1. BeNa2I3Br (Cm): GGA-PBEsol mean distance d_avg of the 4 nearest atoms from the Na site 3.084 angstrom
2. ordered NaAlS1.5Se0.5 (C2): r²SCAN mean distance d_avg of the 4 nearest atoms from the Na site 2.813 angstrom